Computed values

At the DFT (LDA) level, ZrHfNbN3 (#156) ((0001) plane strained biaxially by -1.5%) shows a volume of 11 Å³ per atom.
At the DFT-HSE06 level, Si3Te4 (#166) (remark: doubtful) shows a density of states within about 0.2 eV of the Fermi level of 0.462 states/eV per atom.
At the DFT (LDA) level, LiBaAs (#194) shows a volume of 26 Å³ per atom.
According to SCAN, HgPb3S2Se2 (Pmm2) has a density of states within about 0.2 eV of the Fermi level of 0.067 states/eV per atom.
At the SevenNet-l3i5+D3(BJ) (machine-learned potential) level, ordered Cs0.5Rb1.5S (#115) shows a lowest optical phonon at the zone centre (negative if imaginary) of 34.30 cm⁻¹.
At the DFT-HSE06 level, Cd2OTe (#122) (biaxially strained by +3% in the (001) plane, cell otherwise fixed) shows an energy relative to the unstrained cell of 16.98 meV/atom and a mean in-plane stress, positive in tension of 3.574 GPa.
According to DFT-PBEsol, CsCdBiBr6 (#149) has a bulk modulus of 12 GPa.
According to HSE06+D3, TiTeHI (R3m) (on the lattice of TiSeHI) has a theoretical band gap of 1.3 eV.
According to DFT-HSE06, Cs2LiAlCl6 (#225) (at 1.5 GPa) has a theoretical band gap of 5.4 eV.
At the DFT (LDA) level, ScNbO4 (C2/m) shows a mean electron mass of 0.95 electron masses.
According to DFT-r2SCAN, HfNbMo2 (#123) has a resistivity from phonons at 300 K (in the basal plane) of 15.80 μΩ cm, a resistivity from phonons at 300 K (along c) of 16.66 μΩ cm, an electron-phonon coupling constant λ of 0.931 and an electrons' mean free path at 300 K of 4.445 nm.
According to PET-OMAD-S (machine-learned potential), Ge5SSe3Te (#160) has an energy of formation of -0.2 eV per atom.